Simulation summary

crystal & symmetry & system & method & F off-centering distance d$_{off}$ [Å] \\
\hline
BN & F-43m & F on N's site, charge +1, 1 unpaired electron & DFT (r2SCAN) & 0.17 \\
InN & - & F$_{N}$, in the q = +2 charge state & DFT (r2SCAN) & 0.01 \\